DFT results

crystal  space group  system  method  remark  electron effective mass [m_e]  experimental value
Cd2MgTe3  P3m1  -  r2SCAN meta-GGA  -  0.12  -
F6Fr2Ni  Fm-3m  -  DFT (PBEsol)  -  5.15  -
CsSe2Ti  C2/c  (100) biaxial strain, ε = -3%  r2SCAN meta-GGA  doubtful  2.03  -
Sr2HfS4  Pbam  -  DFT (PBEsol)  -  0.52  -
Ba3Ga2O6  R-3c  -  DFT (PBEsol)  -  0.43  -
ordered Rb0.5K0.5Br0.5I0.5  P4/mmm  -  DFT (PBEsol)  -  0.35  -
In2S3  Cc  under uniaxial strain of -1.5% in the [010] direction  HSE06 hybrid DFT  -  0.24  -
InS  P6_3/mmc  -  AK13  -  0.33  InS (orthorhombic, Pnnm): electron mass 0.4 m_e
Ba2NbO6Tl  R-3  -  mTASK  -  0.31  -
KMgO4P  P2_1/c  -  DFT-LDA  -  0.51  -
C13H12N2O2  P-1  +2.4% biaxial strain in the (001) plane, other dimensions held  r2SCAN+D4  -  8.75  -
LiLuS2  R-3m  (0001) biaxial strain, ε = -4.5%  DFT-LDA  -  0.35  -
I2Br  C2  -0.5% uniaxial strain along [100]  SOGGA  -  0.72  -
InSbSe  Cm  -  r2SCAN+rVV10  -  0.26  -
ordered Zn0.5Hg0.5S0.25Se0.75  R3m  -  EV93  -  0.06  -
S4SrTl2Zn2  C2/m  -  MVS  -  0.42  -
C6H17SbN2O5  P-1  -  r2SCAN+D3(BJ)  -  1.19  -
ClN3  Cmc2_1  4 GPa  DFT-LDA  -  0.88  -
alpha-tetrathiafulvalene (C6H4S4)  P2_1/c  -  r2SCAN+rVV10  doubtful  1.30  -
C2H6Hg2O6S2  C2/c  1.5 GPa  MS0  -  0.65  -
BSb  P42/mnm  +3.6% shear strain between [110] and [001]  r2SCAN meta-GGA  doubtful  0.36  -
ordered In0.4Al0.6N  C2/m  -  GLLB-SC  -  0.25  -
CaO5Pb2  C2/c  -  mBJ  -  0.34  -
C6H6O7  P2_12_12_1  2 GPa  HSE06+D3(BJ)  doubtful  4.32  -
ordered SrTa0.5Nb0.5NO2  P4cc  -  GLLB-SC  -  0.72  -
C5H4N2O2  P21/m  -3% uniaxial strain along [010], other dimensions held  optB88-vdW  doubtful: the result may have an error that comes from the set-up or the analysis  3.17  -
As4CoRh3S4  R3  -  DFT (PBEsol)  -  0.51  -
Si2CN4  Aea2  -1% uniaxial strain along [010]  HSE06 hybrid DFT  -  0.96  -
AlH5Na2  P4/mmm  (110) biaxial strain, ε = +1.2%  r2SCAN meta-GGA  -  0.45  -
Bi2OS2  P4/nmm  -0.75% biaxial strain in the (001) plane  rev-vdW-DF2  -  0.22  -
AlCuGaLiSe4  Aem2  -  PBEsol+D3(BJ)  -  0.13  -
C12H12N2Te2  P-1  4 GPa  HSE06+D3(BJ)  -  0.77  -